First-principles data

* the gas-phase dissociation MoO2S → MoOS + O: r²SCAN-D4//ωB97X-D3(BJ) (remark: not checked against measurements) bond dissociation energy at 0 K 6.02 eV
* gas-phase dissociative ionization e⁻ + MoCpH → MoH + Cp⁺ + 2 e⁻: r²SCAN-D4//ωB97X-D3(BJ) (remark: not checked against measurements; a ground state's spin is unsure) thermochemical threshold energy at 0 K 10.97 eV
* pair of neutral Ni and Se atoms in vacuum, lowest-lying state found, classical elastic scattering, repulsive part of the interaction, vs. relative kinetic energy: scalar-relativistic ωB97M-V (remark: not checked against measurements) momentum-transfer cross section (at 100 eV) 3.59 Å², momentum-transfer cross section (at 300 eV) 2.31 Å², momentum-transfer cross section (at 1000 eV) 1.27 Å², momentum-transfer cross section (at 3000 eV) 0.646 Å²
* amorphous In-Ga-Zn oxide (In:Ga:Zn = 4:2:3), Ga atom (bonded to 4 O; 2.52 Å from the defect) at an O vacancy (charge +2; the missing O was bonded to 2 In, 1 Ga and 1 Zn; nearest metals Zn at 1.8 Å, Ga at 2.5 Å, In at 2.6 Å, In at 2.7 Å and Zn at 3.5 Å): HSE06 on r²SCAN geometries (remark: such values missed their lab check; a learned potential made the glass; the structure isn't a minimum in HSE06) quadrupole coupling C_Q of ⁷¹Ga 20.6 MHz
* the reaction CoCp(CO)2(g) + SiHCl3(g) + 3/2 H2(g) → CoSi(s) + CpH(g) + 2 CO(g) + 3 HCl(g): rev-vdW-DF2 (remark: this method missed its lab check, putting depositions too far uphill) electronic reaction energy 2.78 eV, reaction free energy with each gas at 1 bar (200 °C) 0.99 eV, reaction free energy with each gas at 1 bar (300 °C) 0.62 eV, reaction free energy with each gas at 1 bar (400 °C) 0.27 eV
* reaction cyclo[C(C)CCHCHCH]* → cyclo[CCCHCHCH]* + C* on Al/Ni-terminated NiAl(110): r²SCAN+rVV10//rev-vdW-DF2 (remark: not checked against measurements) reaction energy (each species adsorbed separately) 0.07 eV
* rutile TiO2 with 2 Al for Ti and 1 O vacancy in 16 formula units, lowest arrangement found, (101) film at -2% biaxial strain, space group P1, the ideal rutile cell's axes: DFT (LDA) (remark: the same calculation in PBEsol on the r2SCAN+rVV10 structure missed its lab check; the rutile cell can't hold a distortion that may lower it; for one orientation of the dopants) optical permittivity along a 6.41, optical permittivity along b 6.35, optical permittivity along c 7.69
* InMe3 adsorbed on β-Si3N4(0001) with 6.0 NH2 and 6.0 NH per nm², molecular adsorbate, areal density 0.67 nm⁻²: RPA+rSE@PBEsol//r²SCAN+rVV10 (remark: not checked against measurements) adsorption energy (negative if bound) -1.00 eV
* EtSH adsorbed on Si0.5Ge0.5(100)-(2×1), with one H on each dimer atom, coverage 0.82 per nm², intact: RPBE-D3//r²SCAN+rVV10 (remark: not checked against measurements; one random arrangement of the alloy) adsorption energy (negative if bound) -0.27 eV
* aqueous cleavage of the Si-O bond of SiF3-OSi(CH3)3 (a cluster model of a silylated oxide or low-k film) by H3PO4, 3 additional explicit H₂O, etchant at 1 mol L⁻¹, associative reaction path: ωB97M-V/C-PCM//B3LYP-D4 (remark: this method missed its lab check) Gibbs energy of the fourth transition state relative to the separated reactants (Si-O breaks, 25 °C) 61.3 kJ/mol, Gibbs energy of the product complex relative to the separated reactants (25 °C) 44.4 kJ/mol
* α-cristobalite SiO2(101) with 2.4 OSiMe3 and 2.4 OH per nm², O atom (in CH2O2; bonded to C, and to Si of the surface; accepting an H bond from O) of reacted HCOOH (turned into C2H5O2 (with CH3 from the slab, on Si)), coverage 0.61 per nm²: PBEsol ΔSCF on r²SCAN+rVV10 geometries (remark: not checked against measurements; one of several forms of this termination; other products may be lower) core-level O 1s binding-energy shift (relative to O bonded to C in gaseous HCOOH) -1.90 eV
* hydroxylated bixbyite Y2O3(111), with 3.1 bridging OH per nm², after replacing 3.1 OH per nm² by Cl, removal of one surface atom as YCl3(g), 1.94 nm² cell: RPBE//r²SCAN+rVV10 (remark: not checked against measurements; an upper bound) removal energy (at the easiest site found, with any ligands taken from the surface) 5.85 eV